At the r²SCAN+rVV10 level, BiRb₂S₃Tl (P1̄, triclinic) shows a modulus of rigidity (G) of 9.7 GPa and a Young's modulus E of 24.7 GPa.

According to r2SCAN meta-GGA, KCd4P3 (R-3m) has a modulus of rigidity (G) of 25 GPa and a Young's modulus E of 64 GPa.

At the r2SCAN meta-GGA level, Fe₄Pt (I4/m, tetragonal) shows a modulus of rigidity (G) of 86 GPa and a Young's modulus E of 224 GPa.

At the r²SCAN+U level, Al₃CrFe₄O₁₂ (R3, rhombohedral) shows a modulus of rigidity (G) of 118.6 GPa and a Young's modulus E of 304 GPa.

According to r²SCAN+rVV10, matlockite-type BaClF (P4/nmm, tetragonal) has a modulus of rigidity (G) of 22 GPa and a Young's modulus E of 58 GPa.

According to r2SCAN meta-GGA, B₈MgY (Pmc2₁, orthorhombic) has a modulus of rigidity (G) of 94 GPa and a Young's modulus E of 237 GPa.

At the r2SCAN meta-GGA level, YPO4 (I41/a) shows a modulus of rigidity (G) of 76 GPa and a Young's modulus E of 198 GPa.

At the r2SCAN meta-GGA level, rhombohedral perovskite AlBiO₃ shows a modulus of rigidity (G) of 71.8 GPa and a Young's modulus E of 183 GPa.

At the r²SCAN+rVV10 level, FLiMo₂S₄ (R3̄m, rhombohedral) shows a modulus of rigidity (G) of 30 GPa and a Young's modulus E of 75 GPa.

At the DFT (PBE) level, perovskite CoInO₃ (Pnma, orthorhombic) shows a modulus of rigidity (G) of 90 GPa and a Young's modulus E of 235 GPa.

At the r2SCAN meta-GGA level, GdHg₃ (Pm3̄m, cubic) shows a modulus of rigidity (G) of 21 GPa and a Young's modulus E of 56 GPa.

According to r2SCAN meta-GGA, Gd₃In₄Rh₂ (P6̄2m, hexagonal) has a modulus of rigidity (G) of 26 GPa and a Young's modulus E of 72 GPa.

According to r2SCAN meta-GGA, As₃Mn₃NiPd₂ (Amm2, orthorhombic) has a modulus of rigidity (G) of 31.6 GPa and a Young's modulus E of 86.9 GPa.

At the r2SCAN meta-GGA level, CuSnZr (Pnma, orthorhombic) shows a modulus of rigidity (G) of 57 GPa and a Young's modulus E of 147 GPa.

According to r2SCAN meta-GGA, GaGeNi₂ (P2₁, monoclinic) has a modulus of rigidity (G) of 54 GPa and a Young's modulus E of 146 GPa.

At the r2SCAN meta-GGA level, LuMgBC2 (R3m) shows a modulus of rigidity (G) of 21 GPa and a Young's modulus E of 60 GPa.

According to r2SCAN meta-GGA, CuGe₂Hf (P4/nmm, tetragonal) has a modulus of rigidity (G) of 77 GPa and a Young's modulus E of 194 GPa.

According to r2SCAN meta-GGA, AlCu₄Sc (F4̄3m, cubic) has a modulus of rigidity (G) of 67 GPa and a Young's modulus E of 173 GPa.

In the lab, ClTl (Pm-3m) shows a shear modulus of 9.2 GPa and a Young's modulus of 24 GPa. At the r²SCAN+rVV10 level, rock salt ClTl (Fm3̄m, cubic) shows a modulus of rigidity (G) of 7 GPa and a Young's modulus E of 18 GPa.

According to r2SCAN meta-GGA, C₅Hf₂TaW₂ (I4/mmm, tetragonal) has a modulus of rigidity (G) of 208 GPa and a Young's modulus E of 510 GPa.

According to r2SCAN meta-GGA, Ca₃Gd₂N₁₀Nb₅ (R3̄m, rhombohedral) has a modulus of rigidity (G) of 142 GPa and a Young's modulus E of 349 GPa.

According to r2SCAN meta-GGA, Ni₄ScSi (Cmmm, orthorhombic) has a modulus of rigidity (G) of 86 GPa and a Young's modulus E of 223 GPa.

According to r²SCAN+rVV10, Mg₂O₆TeTi (P3̄, trigonal) has a modulus of rigidity (G) of 39 GPa and a Young's modulus E of 96 GPa.

According to r2SCAN meta-GGA, BaGaIn₄Ni₃ (P6/mmm, hexagonal) has a modulus of rigidity (G) of 33 GPa and a Young's modulus E of 82 GPa.

According to r2SCAN meta-GGA, Cl₆Li₃Sc (C2/m, monoclinic) has a modulus of rigidity (G) of 16 GPa and a Young's modulus E of 39 GPa.

Experimentally, BTi (phase not stated) has a Young's modulus of 371 GPa (reinforcing phase in titanium alloy). At the r2SCAN meta-GGA level, CrB-type BTi shows a modulus of rigidity (G) of 203 GPa and a Young's modulus E of 463 GPa.

At the r2SCAN meta-GGA level, zinc-blende BeSe (F-43m) shows a modulus of rigidity (G) of 57 GPa and a Young's modulus E of 138 GPa.

According to r2SCAN meta-GGA, B₂CoTa₂ (Immm, orthorhombic) has a modulus of rigidity (G) of 210.4 GPa and a Young's modulus E of 512 GPa.

According to r2SCAN meta-GGA, BIrY (Pnma, orthorhombic) has a modulus of rigidity (G) of 54 GPa and a Young's modulus E of 136 GPa.

At the r²SCAN+rVV10 level, NaO₄Re (I4₁/a, tetragonal) shows a modulus of rigidity (G) of 19 GPa and a Young's modulus E of 50 GPa.

At the r2SCAN meta-GGA level, SrMg2N2 (P-3m1) shows a modulus of rigidity (G) of 77 GPa and a Young's modulus E of 185 GPa.

At the r2SCAN meta-GGA level, HgNa₂S₂ (C2/m, monoclinic) shows a modulus of rigidity (G) of 8.5 GPa and a Young's modulus E of 22 GPa.